Computed values

Calculations on an O atom (bonded to 3 Ga and 1 Zn; to 2 Ga and 1 Zn without the defect; 3.34 Å from the defect) at interstitial H (charge -1; as a hydroxyl; nearest metals Ga at 2.5 Å, Zn at 2.5 Å, Ga at 2.5 Å, Ga at 2.5 Å and Ga at 2.7 Å) in In-Ga-Zn oxide (amorphous, 1:4:1 metal atomic ratio) with HSE06 on r²SCAN geometries (remark: such values missed their lab check; a learned potential made the glass; metals trap two of the electrons, and in HSE06 such forms are almost never as stable as charge +1; includes a lasting rearrangement of the glass) yield a ¹⁷O C_Q of -2.07 MHz.
With r2SCAN, we obtain for the Rh_Cu–F_Cu defect pair in copper (Fm-3m, No. 225) (pair at r = 4.33 Å, sites 4.37 Å apart in the undistorted lattice, 1 matrix atom neighbouring both, periodic cell of 108 sites) a closest F-Cu contact of 2.22 Å and a distance of the fluorine atom from its nominal lattice position of 0.41 Å.